Relaxed structures from a DFT study of Au on Al's site at the Sb core of the 30° Shockley partial in AlSb (F-43m)

They can include metastable forms and reference structures, such as a clean host or a free molecule. Learned potentials proposed many of the starting structures, and made any amorphous part.

The defect in the dipole's cell (Al287AuSb288, charge -2), relaxed in r2SCAN:
576
Lattice="23.3494 -21.4254 1.0394 22.1577 21.4254 -0.9375 0 0 17.4789" pbc="T T T"
Sb 13.615 10.26 -0.411
Al 16.156 11.135 -0.268
Al 31.303 11.179 -0.32
Sb 18.727 6.686 -0.223
Sb 26.311 6.677 -0.178
Al 21.254 7.566 -0.182
Al 28.826 7.572 -0.234
Sb 21.235 10.243 -0.19
Sb 28.8 10.245 -0.233
Al 23.76 11.132 -0.18
Sb 16.187 13.817 -0.234
Al 18.727 14.699 -0.15
Al 26.298 14.707 -0.165
Al 26.378 4.003 -0.122
Sb 23.775 13.809 -0.135
Sb 18.797 17.375 -0.053
Sb 26.352 17.383 -0.071
Al 21.338 18.28 -0.019
Sb 14.055 -0.424 0.085
Al 29.266 -3.115 0.247
Al 14.107 -3.075 0.282
Sb 34.464 -3.905 0.413
Al 11.656 -6.672 0.496
Al 34.445 -6.61 0.519
Sb 11.623 -4.01 0.518
Sb 9.148 -7.589 0.66
Al 6.723 -3.143 0.803
Al 37.026 -3.064 0.913
Sb 6.979 -0.469 1.015
Al 4.451 0.448 1.076
Sb 44.888 -0.465 1.198
Al 42.394 0.447 1.251
Sb 4.645 3.127 1.33
Sb 37.194 -0.405 1.376
Al 7.213 3.991 1.409
Sb 7.254 6.681 1.5
Al 37.578 4.08 1.622
Sb 37.621 6.741 1.661
Al 9.802 7.552 1.687
Sb 12.353 3.096 1.75
Sb 35.07 3.261 1.812
Sb 14.899 6.673 1.847
Al 32.585 7.631 1.808
Sb 32.566 10.29 1.837
Al 12.345 11.175 1.752
Al 14.879 3.977 1.9
Sb 30.092 6.685 1.941
Al 17.43 7.562 1.946
Sb 17.429 10.245 1.93
Sb 20.056 3.109 2.048
Al 30.153 4.009 2.003
Sb 22.519 6.668 2.011
Al 25.039 7.558 2.006
Sb 25.014 10.231 2.001
Al 19.962 11.129 1.992
Al 27.533 11.124 1.961
Sb 19.986 13.808 2.036
Sb 27.531 13.794 2.007
Sb 32.739 -0.449 2.115
Sb 27.648 3.11 2.065
Al 22.577 3.993 2.07
Al 22.517 14.702 2.059
Al 25.112 18.287 2.136
Sb 17.673 -0.453 2.22
Sb 25.297 -0.459 2.208
Al 20.186 0.437 2.213
Al 27.806 0.438 2.174
Sb 22.58 17.379 2.156
Au 12.846 0.504 2.293
Sb 20.403 -18.298 2.404
Al 22.927 -17.395 2.37
Sb 22.997 -14.718 2.448
Al 22.989 -6.689 2.442
Sb 22.925 -4.016 2.362
Al 17.847 -3.12 2.379
Al 25.445 -3.13 2.371
Sb 10.388 -0.494 2.378
Al 17.975 -13.805 2.51
Al 25.527 -13.826 2.46
Sb 17.979 -11.137 2.533
Sb 25.55 -11.148 2.483
Al 28.085 -10.263 2.53
Al 20.495 -10.249 2.483
Sb 20.47 -7.577 2.458
Sb 28.074 -7.584 2.495
Al 15.409 -6.689 2.535
Sb 15.349 -4.024 2.467
Sb 30.563 -4.008 2.473
Al 33.089 -3.073 2.528
Al 30.606 -6.686 2.575
Al 35.053 0.722 2.619
Sb 33.167 -11.173 2.681
Al 12.924 -10.244 2.66
Sb 12.895 -7.576 2.676
Sb 35.717 -7.551 2.736
Al 10.397 -3.117 2.767
Al 7.887 -6.734 2.871
Al 38.267 -6.699 2.98
Sb 7.91 -4.079 2.966
Sb 38.327 -4.02 3.074
Al 40.892 -3.145 3.179
Sb 3.14 -0.454 3.236
Al 0.633 0.452 3.3
Sb 41.147 -0.475 3.415
Al 8.174 0.46 3.35
Al 38.652 0.398 3.515
Sb 8.467 3.122 3.632
Sb 38.803 3.098 3.755
Al 11.067 3.91 3.895
Sb 11.061 6.626 3.913
Al 36.362 7.627 3.857
Al 33.866 4.185 4.006
Sb 33.826 6.823 3.999
Al 13.597 7.547 4.008
Sb 13.61 10.248 3.962
Al 31.303 11.13 4.05
Sb 16.193 3.083 4.125
Sb 18.703 6.655 4.144
Al 28.825 7.565 4.132
Sb 28.79 10.233 4.136
Al 16.149 11.135 4.103
Sb 16.177 13.821 4.14
Sb 31.423 3.111 4.174
Al 18.734 3.97 4.206
Al 26.374 3.994 4.242
Sb 26.311 6.668 4.188
Al 21.234 7.545 4.188
Sb 21.223 10.225 4.178
Al 23.749 11.119 4.19
Sb 23.764 13.796 4.235
Al 18.718 14.7 4.223
Al 26.287 14.693 4.208
Al 16.275 0.405 4.348
Al 31.518 0.415 4.324
Sb 23.862 3.104 4.262
Sb 18.781 17.377 4.328
Sb 26.332 17.368 4.305
Sb 21.509 -0.457 4.383
Sb 29.019 -0.459 4.401
Al 24.016 0.433 4.377
Al 21.322 18.282 4.353
Sb 24.178 -18.293 4.546
Al 21.644 -3.127 4.533
Sb 13.757 -0.602 4.529
Al 19.147 -17.403 4.604
Al 26.722 -17.399 4.558
Sb 26.791 -14.718 4.644
Al 21.736 -13.827 4.639
Sb 24.261 -7.583 4.635
Al 19.2 -6.69 4.64
Sb 19.136 -4.02 4.559
Sb 26.731 -4.025 4.578
Al 29.254 -3.121 4.623
Sb 19.217 -14.724 4.676
Al 29.334 -13.833 4.713
Sb 21.754 -11.149 4.664
Sb 29.363 -11.146 4.729
Al 16.717 -10.251 4.725
Al 24.279 -10.259 4.663
Sb 16.69 -7.586 4.704
Al 26.789 -6.699 4.665
Al 14.092 -3.223 4.692
Sb 14.204 -11.141 4.814
Al 31.903 -10.25 4.843
Sb 31.916 -7.553 4.785
Sb 34.482 -3.904 4.778
Al 11.625 -6.736 4.896
Al 34.451 -6.61 4.885
Sb 11.586 -4.071 4.945
Sb 9.123 -7.638 5.036
Al 6.698 -3.161 5.185
Al 35.109 0.721 5.233
Al 37.065 -3.098 5.262
Sb 6.838 -0.483 5.434
Al 4.364 0.464 5.459
Sb 44.846 -0.459 5.567
Al 42.342 0.445 5.644
Sb 37.42 -0.472 5.723
Sb 4.622 3.137 5.712
Al 7.182 4.025 5.797
Sb 7.241 6.704 5.88
Al 37.603 4.082 5.954
Sb 37.628 6.742 6.017
Sb 35.112 3.236 6.134
Al 9.795 7.556 6.061
Al 12.343 11.174 6.122
Sb 12.373 3.01 6.172
Sb 14.883 6.645 6.221
Al 32.577 7.627 6.215
Sb 32.564 10.28 6.227
Al 14.911 3.95 6.296
Al 30.142 4.008 6.34
Sb 30.084 6.682 6.311
Al 17.42 7.542 6.315
Sb 17.42 10.227 6.296
Al 27.527 11.109 6.334
Sb 20.056 3.104 6.405
Sb 27.638 3.108 6.432
Al 22.579 3.988 6.433
Sb 22.517 6.663 6.377
Al 25.038 7.55 6.372
Sb 25.008 10.223 6.37
Al 19.954 11.116 6.36
Sb 19.979 13.795 6.402
Sb 27.517 13.778 6.382
Al 22.508 14.693 6.427
Sb 17.699 -0.464 6.513
Sb 32.954 -0.39 6.469
Al 20.21 0.432 6.533
Sb 22.564 17.369 6.521
Al 25.09 18.282 6.507
Sb 25.268 -0.465 6.585
Al 27.765 0.435 6.569
Al 22.916 -17.395 6.741
Sb 22.922 -4.02 6.73
Al 17.866 -3.131 6.736
Al 25.441 -3.134 6.74
Sb 20.389 -18.299 6.777
Sb 22.992 -14.717 6.817
Al 25.524 -13.824 6.828
Sb 20.47 -7.58 6.825
Al 22.988 -6.692 6.811
Sb 30.588 -3.986 6.838
Al 12.608 0.372 6.76
Al 17.98 -13.805 6.873
Sb 17.98 -11.138 6.9
Sb 25.551 -11.144 6.852
Al 20.496 -10.251 6.851
Al 28.086 -10.258 6.904
Sb 28.083 -7.575 6.866
Al 15.432 -6.74 6.911
Al 30.617 -6.67 6.943
Sb 15.387 -4.08 6.857
Al 33.12 -3.039 6.886
Al 12.939 -10.307 7.02
Sb 12.931 -7.657 7.02
Sb 33.164 -11.17 7.056
Sb 35.712 -7.551 7.109
Al 7.873 -6.765 7.246
Al 10.381 -3.279 7.226
Al 38.259 -6.696 7.36
Sb 7.867 -4.109 7.354
Sb 38.306 -4.014 7.47
Al 40.867 -3.133 7.559
Sb 3.078 -0.458 7.607
Al 0.597 0.457 7.66
Al 7.988 0.461 7.677
Sb 41.054 -0.455 7.821
Sb 10.362 -0.676 7.891
Al 38.55 0.478 7.965
Sb 8.453 3.103 7.99
Sb 38.781 3.153 8.138
Al 36.369 7.595 8.229
Al 11.061 3.898 8.299
Sb 11.062 6.611 8.276
Sb 13.608 10.243 8.33
Al 33.864 4.054 8.351
Sb 33.853 6.722 8.36
Al 13.598 7.543 8.382
Al 31.296 11.142 8.423
Sb 16.262 3.1 8.511
Sb 31.386 3.134 8.534
Sb 18.721 6.675 8.514
Al 28.821 7.555 8.505
Sb 21.227 10.233 8.548
Sb 28.791 10.225 8.507
Al 16.149 11.124 8.471
Sb 16.18 13.808 8.505
Al 31.601 0.472 8.612
Sb 23.863 3.104 8.63
Al 18.783 3.999 8.578
Al 26.376 3.996 8.613
Sb 26.306 6.668 8.558
Al 21.249 7.557 8.556
Al 23.752 11.122 8.56
Sb 23.758 13.798 8.606
Al 18.719 14.693 8.588
Al 26.279 14.693 8.581
Sb 21.488 -0.457 8.744
Sb 29.093 -0.449 8.735
Al 16.548 0.436 8.732
Al 23.995 0.431 8.748
Sb 18.783 17.37 8.686
Sb 26.309 17.366 8.675
Al 21.32 18.278 8.721
Sb 14.094 -0.505 8.834
Sb 24.165 -18.289 8.918
Al 26.705 -17.387 8.938
Sb 19.14 -4.023 8.928
Sb 26.738 -4.016 8.944
Al 21.646 -3.127 8.901
Al 19.144 -17.394 8.98
Sb 19.212 -14.717 9.049
Sb 26.782 -14.709 9.017
Al 21.733 -13.823 9.009
Sb 21.754 -11.146 9.034
Al 24.279 -10.256 9.032
Sb 24.264 -7.579 9.003
Al 19.202 -6.695 9.01
Al 26.792 -6.692 9.033
Al 14.136 -3.182 9.038
Al 29.265 -3.115 8.984
Al 29.327 -13.832 9.099
Sb 29.359 -11.145 9.106
Al 16.717 -10.274 9.102
Sb 16.698 -7.608 9.09
Sb 14.205 -11.171 9.193
Al 31.899 -10.249 9.216
Sb 31.91 -7.553 9.158
Al 11.69 -6.87 9.247
Sb 34.465 -3.903 9.153
Al 34.444 -6.609 9.259
Sb 11.707 -4.245 9.278
Sb 9.138 -7.632 9.406
Al 6.661 -3.14 9.562
Al 37.028 -3.062 9.653
Sb 6.712 -0.458 9.808
Al 4.26 0.475 9.838
Sb 44.854 -0.466 9.931
Al 42.37 0.449 9.987
Sb 37.201 -0.403 10.115
Sb 4.609 3.139 10.083
Al 7.192 3.985 10.184
Sb 7.241 6.676 10.254
Al 37.578 4.08 10.365
Sb 37.62 6.74 10.408
Al 9.795 7.538 10.432
Sb 12.436 3.061 10.546
Al 32.585 7.618 10.549
Al 12.342 11.171 10.491
Sb 35.07 3.259 10.554
Sb 14.907 6.674 10.591
Sb 32.571 10.274 10.58
Al 14.964 3.989 10.668
Al 30.152 4.004 10.743
Sb 22.526 6.673 10.748
Sb 30.091 6.678 10.681
Al 17.441 7.562 10.687
Al 25.046 7.56 10.745
Sb 17.427 10.242 10.669
Sb 25.016 10.232 10.74
Al 19.96 11.127 10.732
Al 27.535 11.121 10.701
Sb 27.531 13.789 10.745
Sb 20.078 3.114 10.783
Sb 27.646 3.108 10.803
Al 22.595 3.999 10.806
Sb 19.977 13.804 10.776
Al 22.506 14.697 10.8
Sb 10.446 -0.687 10.869
Sb 17.779 -0.46 10.945
Sb 25.297 -0.459 10.936
Sb 32.739 -0.447 10.856
Al 20.265 0.444 10.935
Al 27.805 0.436 10.908
Sb 22.555 17.372 10.896
Al 25.079 18.282 10.881
Al 12.847 0.431 10.981
Sb 20.39 -18.297 11.145
Al 22.911 -17.389 11.113
Sb 22.927 -4.016 11.1
Al 17.889 -3.131 11.114
Al 25.446 -3.129 11.108
Sb 22.988 -14.713 11.189
Al 25.517 -13.82 11.202
Sb 25.544 -11.142 11.224
Al 20.496 -10.251 11.223
Sb 20.473 -7.579 11.198
Sb 28.07 -7.579 11.238
Al 22.991 -6.69 11.181
Sb 15.398 -4.048 11.22
Sb 30.561 -4.003 11.213
Al 17.975 -13.811 11.253
Sb 17.981 -11.144 11.28
Al 28.078 -10.258 11.277
Al 15.436 -6.718 11.278
Al 30.602 -6.68 11.315
Al 33.088 -3.071 11.268
Sb 33.164 -11.182 11.421
Al 12.95 -10.322 11.406
Sb 12.952 -7.676 11.425
Al 10.433 -3.309 11.428
Al 35.056 0.72 11.361
Sb 35.715 -7.554 11.475
Al 7.886 -6.74 11.611
Al 38.265 -6.701 11.719
Sb 7.897 -4.081 11.698
Sb 38.324 -4.021 11.815
Al 40.888 -3.144 11.922
Al 8.178 0.39 11.94
Sb 3.027 -0.46 11.999
Al 0.553 0.46 12.053
Sb 41.149 -0.475 12.164
Al 38.653 0.398 12.261
Sb 8.515 3.052 12.349
Sb 38.8 3.099 12.5
Sb 11.075 6.611 12.642
Al 36.365 7.622 12.614
Al 11.098 3.897 12.686
Al 33.865 4.184 12.749
Sb 33.827 6.822 12.744
Sb 13.612 10.251 12.7
Al 13.607 7.552 12.753
Al 16.151 11.137 12.843
Al 31.312 11.145 12.786
Sb 16.272 3.114 12.887
Sb 31.421 3.112 12.916
Sb 18.729 6.681 12.886
Sb 26.317 6.675 12.928
Al 21.256 7.564 12.927
Al 28.831 7.572 12.872
Sb 21.234 10.24 12.917
Sb 28.8 10.241 12.875
Al 23.759 11.13 12.929
Sb 16.176 13.823 12.879
Al 26.292 14.702 12.944
Sb 23.871 3.11 13.003
Al 18.794 4.005 12.951
Al 26.38 4.001 12.983
Sb 23.77 13.805 12.972
Al 18.718 14.701 12.965
Sb 26.34 17.376 13.029
Sb 21.546 -0.453 13.125
Sb 29.013 -0.456 13.142
Al 16.504 0.444 13.103
Al 24.042 0.439 13.116
Al 31.513 0.415 13.064
Sb 18.779 17.378 13.071
Al 21.32 18.283 13.101
Sb 14.028 -0.463 13.212
Sb 24.158 -18.289 13.289
Al 19.144 -17.402 13.35
Al 26.7 -17.385 13.31
Sb 19.151 -4.021 13.309
Sb 26.727 -4.02 13.32
Al 21.657 -3.124 13.276
Sb 19.215 -14.724 13.423
Sb 26.78 -14.707 13.387
Al 21.733 -13.824 13.384
Sb 21.752 -11.146 13.408
Al 24.276 -10.256 13.407
Sb 24.258 -7.58 13.378
Al 19.208 -6.691 13.384
Al 26.786 -6.694 13.407
Al 14.124 -3.139 13.389
Al 29.251 -3.118 13.363
Al 29.328 -13.837 13.466
Sb 29.36 -11.148 13.471
Al 16.72 -10.252 13.473
Sb 16.698 -7.586 13.461
Sb 31.913 -7.55 13.521
Sb 34.481 -3.903 13.517
Sb 14.21 -11.148 13.588
Al 31.898 -10.246 13.577
Al 11.68 -6.769 13.598
Al 34.45 -6.609 13.624
Sb 11.666 -4.122 13.621
Sb 9.152 -7.621 13.767
Al 6.698 -3.122 13.919
Al 37.065 -3.098 14.003
Al 35.109 0.72 13.977
Sb 6.821 -0.445 14.104
Al 4.344 0.463 14.153
Sb 44.839 -0.461 14.344
Al 42.337 0.444 14.404
Sb 4.629 3.132 14.435
Sb 37.421 -0.472 14.468
Al 7.215 3.963 14.53
Sb 7.252 6.662 14.605
Al 37.602 4.083 14.702
Sb 37.628 6.743 14.773
Al 9.793 7.562 14.782
Sb 12.437 3.059 14.927
Sb 35.112 3.236 14.877
Al 12.343 11.177 14.859
Sb 10.343 -0.607 15.013
Al 14.954 3.993 15.041
Sb 14.91 6.679 14.961
Al 32.58 7.642 14.956
Sb 17.433 10.247 15.036
Sb 32.568 10.299 14.968
Al 30.143 4.015 15.082
Sb 22.531 6.678 15.119
Sb 30.088 6.691 15.052
Al 17.442 7.567 15.056
Al 25.05 7.564 15.113
Sb 25.021 10.237 15.109
Al 19.967 11.13 15.1
Al 27.539 11.13 15.07
Sb 19.991 13.807 15.142
Sb 27.539 13.799 15.112
Sb 32.951 -0.39 15.208
Sb 20.08 3.119 15.159
Sb 27.64 3.113 15.176
Al 22.596 4.003 15.179
Al 22.52 14.702 15.167
Al 25.117 18.287 15.241
Sb 17.799 -0.453 15.284
Sb 25.266 -0.459 15.339
Al 20.279 0.448 15.29
Al 27.764 0.44 15.315
Sb 22.585 17.378 15.261
Al 12.728 0.403 15.388
Sb 20.386 -18.3 15.521
Al 22.912 -17.393 15.487
Sb 22.922 -4.015 15.48
Al 17.871 -3.122 15.479
Al 25.44 -3.128 15.485
Sb 22.991 -14.716 15.561
Al 17.979 -13.802 15.62
Al 25.521 -13.822 15.576
Sb 17.98 -11.134 15.65
Sb 25.55 -11.142 15.594
Al 28.085 -10.255 15.644
Al 20.495 -10.246 15.597
Sb 20.468 -7.575 15.575
Sb 28.082 -7.572 15.605
Al 15.425 -6.688 15.643
Al 22.986 -6.688 15.556
Sb 15.372 -4.021 15.586
Sb 30.586 -3.985 15.577
Al 33.118 -3.039 15.626
Al 30.616 -6.669 15.682
Sb 33.163 -11.166 15.781
Al 12.935 -10.261 15.78
Sb 12.922 -7.601 15.793
Sb 35.712 -7.548 15.847
Al 10.407 -3.121 15.789
Al 7.893 -6.724 15.97
Al 38.26 -6.695 16.101
Sb 7.92 -4.07 16.056
Sb 38.308 -4.013 16.211
Al 40.87 -3.134 16.303
Al 8.275 0.402 16.291
Sb 3.151 -0.458 16.359
Al 0.651 0.453 16.416
Sb 41.055 -0.458 16.577
Al 38.551 0.475 16.712
Sb 8.506 3.075 16.719
Sb 38.784 3.149 16.882
Al 11.071 3.963 17.02
Sb 11.065 6.661 16.992
Al 36.363 7.619 16.976
Al 33.863 4.062 17.091
Sb 33.852 6.732 17.1
Al 13.605 7.563 17.118
Sb 16.26 3.111 17.256
Sb 31.387 3.138 17.274
Al 18.775 4.008 17.321
Al 16.508 0.437 17.428
Al 31.6 0.475 17.353
Sb 23.865 3.109 17.379
Sb 21.485 -0.451 17.524
Sb 29.093 -0.448 17.478
Al 23.992 0.436 17.51
Al 21.637 -3.122 17.649
Sb 24.182 -18.291 17.653
Al 19.146 -17.395 17.724
Al 26.725 -17.397 17.669
Sb 24.265 -7.578 17.746
Sb 19.128 -4.013 17.681
Sb 26.739 -4.014 17.686
Sb 19.215 -14.717 17.791
Sb 26.793 -14.717 17.755
Al 21.735 -13.823 17.753
Al 29.34 -13.844 17.821
Sb 29.364 -11.153 17.836
Sb 21.757 -11.146 17.776
Al 24.281 -10.254 17.775
Al 16.709 -10.249 17.841
Sb 16.68 -7.58 17.826
Al 19.192 -6.684 17.756
Al 26.793 -6.691 17.774
Sb 14.195 -11.14 17.948
Al 31.902 -10.253 17.949
Sb 31.912 -7.555 17.894
